{"formula": "amorphous HfO2 surface with an OH density of 6.7 nm⁻²", "case": "reaction O-H* + MoCl5 → O-MoCl4* + HCl at a full inhibitor layer of (dimethylamino)trimethylsilane (bound by SiMe3(NMe2) + H* → SiC3H9* + C2H7N; 2.5 per nm²), less one molecule per cell,, lateral cell area 1.19 nm², under 10 Pa of gas", "xc": "transition-state theory on optB88-vdW//r2SCAN+rVV10", "remark": "not checked against measurements; from a constrained structure, not a true saddle; one patch of a glass that a learned potential made; the true top may be higher; with estimated vibrations", "Arrhenius E_a of the reaction from the adsorbed state at 400 °C [eV]": 1.85, "log10 k_fwd (k_fwd in s⁻¹, adsorbed reactant) at 400 °C": -0.6, "log10 of the reaction probability per surface collision at 400 °C": -4.5}
{"formula": "amorphous Si3N4, surface groups: 4.3 NH2/nm² + 4.3 NH/nm²", "case": "reaction [CO2]H* + RuO4 → [CO2]ORuO2(OH)* at a full inhibitor layer of HCOOH (bound by HCOOH + NH2* → CHO2* + NH3; 4.3 per nm²), less one molecule per cell,, lateral cell area 1.16 nm², under 10 Pa of gas", "xc": "transition-state theory on rev-vdW-DF2//r2SCAN+rVV10", "remark": "not checked against measurements; its edge-sharing tetrahedra may be unusually reactive; one patch of a glass that a learned potential made; the slab has a lower form; with estimated vibrations", "Arrhenius E_a of the reaction from the adsorbed state at 250 °C [eV]": 0.57, "log10 k_fwd (k_fwd in s⁻¹, adsorbed reactant) at 250 °C": 6.4, "base-10 logarithm of the reverse rate coefficient in s⁻¹ at 250 °C": -2.8, "log10 of the reaction probability per surface collision at 250 °C": -5.1}
{"formula": "amorphous SiO2 surface with an OH density of 4.1 nm⁻²", "case": "reaction O-H* + Ru(tmm)(CO)3 → O-Ru(CO)3(tmm·H)* (Ru(tmm)(CO)3 = tricarbonyl(trimethylenemethane)ruthenium) at a full inhibitor layer of (dimethylamino)trimethylsilane (bound by SiMe3(NMe2) + H* → SiC3H9* + C2H7N; 2.8 per nm²), lateral cell area 1.45 nm², under 10 Pa of gas", "xc": "transition-state theory on HSE06-D3(BJ)//r2SCAN+rVV10", "remark": "not checked against measurements; an unconfirmed saddle; one patch of a glass that a learned potential made; the slab has a lower form; with estimated vibrations", "Arrhenius E_a of the reaction from the adsorbed state at 250 °C [eV]": 3.00, "log10 k_fwd (k_fwd in s⁻¹, adsorbed reactant) at 250 °C": -17.0, "base-10 logarithm of the reverse rate coefficient in s⁻¹ at 250 °C": 5.6, "log10 of the forward rate per site in s⁻¹ at 250 °C, ignoring the reverse reaction": -26.0}
{"formula": "bare (100) face of TiN", "case": "reaction Ru(EtCp)2 → C14H17Ru* + H* (by C-H scission, on the surface's metal atoms; Ru(EtCp)2 = bis(ethylcyclopentadienyl)ruthenium) at a full inhibitor layer of dichlorodimethylsilane (bound by SiMe2Cl2 → SiC2H6Cl* + Cl*; 1.7 per nm²), less one molecule per cell,, lateral cell area 1.78 nm², under 10 Pa of gas", "xc": "transition-state theory on rev-vdW-DF2//r2SCAN+rVV10", "remark": "not checked against measurements; from a constrained structure, not a true saddle; its electronic state is in doubt; other bonds change too; with estimated vibrations", "Arrhenius E_a of the reaction from the adsorbed state at 250 °C [eV]": 0.99, "log10 k_fwd (k_fwd in s⁻¹, adsorbed reactant) at 250 °C": 3.9, "log10 of the reaction probability per surface collision at 250 °C": -4.1}